Computed values

LDA + Kubo-Greenwood on PBEsol geometries gives Ta randomly substituted for Al in ruthenium aluminide in #221 (concentration 6% on the aluminum sublattice, 2.8 per 100 sites overall, frozen ions, orientationally averaged) a residual resistivity ρ$_0$ of 11.5 uOhm cm and a residual electrical resistivity normalized by defect concentration of 4.1 μΩ cm per % of sites.

r2SCAN + Kubo-Greenwood on PBEsol geometries gives Ru$_{54}$W$_{36}$N$_{10}$ (amorphous) (melt-quenched, static structure) (remark: this method missed its lab check on glasses; not fully relaxed; a learned potential made the glass) a residual resistivity of 131 uOhm cm.

PBEsol + Kubo-Greenwood predicts that randomly placed Ru atoms on Ta sites in Ta2N in P-3m1 (12.1 per 100 lattice sites, or 18% of the Ta sites, atoms at rest, averaged over directions) has a residual resistivity ρ$_0$ of 149 uOhm cm and a residual electrical resistivity normalized by defect concentration of 12 μΩ cm per % of sites.

r2SCAN + Kubo-Greenwood on PBEsol geometries predicts that randomly placed Ag atoms on Ru sites in Ru in P63/mmc (12.0 per 100 lattice sites, atoms at rest, averaged over directions) has a residual resistivity ρ$_0$ of 48.6 uOhm cm and a residual electrical resistivity normalized by defect concentration of 4.1 μΩ cm per % of sites.

LDA + Kubo-Greenwood on PBEsol geometries gives Zn randomly substituted for Si in nickel monosilicide in #62 (concentration 6% on the silicon sublattice, 3.1 per 100 sites overall, frozen ions, orientationally averaged) (remark: over 15% unsure, as the sampled cells differ; the extrapolation to zero broadening is over 20% unsure) a residual resistivity ρ$_0$ of 12.2 uOhm cm and a residual electrical resistivity normalized by defect concentration of 3.9 μΩ cm per % of sites.

PBEsol + Kubo-Greenwood gives vacancies created by randomly removing Si atoms in titanium monosilicide in #62 (3.1 per 100 lattice sites, i.e. 6% of the Si sublattice, ferromagnetic initialization, static lattice, directionally averaged, two-current model) (remark: spin mixing could raise it; may be somewhat high, as the method gives the perfect crystal a resistivity too; the host has few or slow carriers, so it may be off severalfold; relaxed without spin) a residual resistivity ρ$_0$ of 142 uOhm cm and a residual electrical resistivity normalized by defect concentration of 45 μΩ cm per % of sites.

PBEsol + Kubo-Greenwood gives randomly placed Mo atoms on Si sites in MoSi2 in I4/mmm (12.2 per 100 lattice sites, or 18% of the Si sites, begun with parallel moments, atoms at rest, averaged over directions, two spin channels in parallel) (remark: the true value may be far higher, owing to localization; the host has few or slow carriers, so it may be off severalfold; run without spin, though such a defect may be magnetic; a cell changed shape, which a film might not allow; relaxed without spin) a residual resistivity ρ$_0$ of 317 uOhm cm and a residual electrical resistivity normalized by defect concentration of 26 μΩ cm per % of sites.

PBEsol + Kubo-Greenwood predicts that anti-site disordering in dizirconium silicide in #140 (long-range order parameter S = 0.74, with 1 fully ordered and 0 fully disordered, static lattice, directionally averaged) (remark: not checked against measurements) has a residual resistivity ρ$_0$ of 177 uOhm cm.

PBEsol + Kubo-Greenwood predicts that W randomly substituted for Ti in titanium disilicide in #70 (concentration 19% on the titanium sublattice, 6.2 per 100 sites overall, frozen ions, orientationally averaged) (remark: the extrapolation to zero broadening is over 20% unsure) has a residual resistivity ρ$_0$ of 35.5 uOhm cm and a residual electrical resistivity normalized by defect concentration of 5.7 μΩ cm per % of sites.

r2SCAN + Kubo-Greenwood on PBEsol geometries gives Cu randomly substituted for Co in cobalt disilicide in #225 (concentration 9% on the cobalt sublattice, 2.9 per 100 sites overall, frozen ions, orientationally averaged) (remark: the extrapolation to zero broadening is over 20% unsure) a residual resistivity ρ$_0$ of 4.8 uOhm cm and a residual electrical resistivity normalized by defect concentration of 1.7 μΩ cm per % of sites.

PBEsol + Kubo-Greenwood gives anti-site disordering in Cu$_2$Al$_3$ in #164 (long-range order parameter S = 0.75, with 1 fully ordered and 0 fully disordered, static lattice, directionally averaged) (remark: not checked against measurements; a cell changed shape, which a film might not allow) a residual resistivity ρ$_0$ of 36.1 uOhm cm.

r2SCAN + Kubo-Greenwood on PBEsol geometries gives S randomly substituted for Rh in rhodium in #225 (concentration of 2.9 per 100 host sites, no thermal vibrations, isotropic average) (remark: not fully relaxed) a residual resistivity ρ$_0$ of 12.2 uOhm cm and a residual electrical resistivity normalized by defect concentration of 4.2 μΩ cm per % of sites.

PBEsol + Kubo-Greenwood gives Pt randomly substituted for Ni in nickel monoaluminide in #221 (concentration 12% on the nickel sublattice, 6.1 per 100 sites overall, frozen ions, orientationally averaged) (remark: spin-orbit coupling, which is left out, would probably raise it) a residual resistivity ρ$_0$ of 5.2 uOhm cm and a residual electrical resistivity normalized by defect concentration of 0.85 μΩ cm per % of sites.